Calculations on the reaction O-H* + MnCp2 → O-Mn(C5H5)* + CpH (first ligand exchange) on low-cristobalite SiO₂(101) with 4.9 single silanol groups per square nanometre (1.63 nm² cell) with RPBE//r2SCAN+rVV10 (remark: not checked against measurements) yield a reactant adsorption energy (negative if bound) of -0.51 eV, an energy of the separated products relative to the separated reactants of -0.02 eV, an energy of the separated products relative to the separated reactants, at the best site found of -0.27 eV, an energy change from separated reactants to products still adsorbed on the surface of 0.02 eV and a desorption energy of the gas-phase product of -0.04 eV.
Calculations on the etch step (*Si)3Si• + C2F6(g) → (*Si)3SiF + CF3(CF2)(g) (the dangling bond taking F from C2F6) on H-Si(111) surface with each top Si atom singly terminated (1.15 nm² cell) with HSE06-D3(BJ)//r2SCAN+rVV10 with a ωB97M-V cluster correction (remark: not checked against measurements) yield an E_ads of the reactant (negative if bound) of -0.15 eV, a ΔE_rxn with reactants and products at infinite separation of -0.42 eV, a relative energy of the adsorbed product state (separated reactants = 0) of -0.63 eV and a desorption energy E_des of the volatile product of 0.21 eV.
Calculations on the reaction N-H* + ZnMe2 → N-ZnMe* + CH4 (first ligand exchange) on β-Si3N4(0001) with 6.0 NH2 and 6.0 NH per nm² (1.50 nm² cell) with HSE06-D3(BJ)//r2SCAN+rVV10 (remark: not checked against measurements) yield an E_ads before reaction (negative = bound) of -0.64 eV, a reaction energy with reactants and products at infinite separation of -0.82 eV, an E(separated products) − E(separated reactants) at the best site found of -1.09 eV, a relative energy of the adsorbed product state before desorption (separated reactants = 0) of -0.99 eV and an E_des of the gas-phase product of 0.17 eV.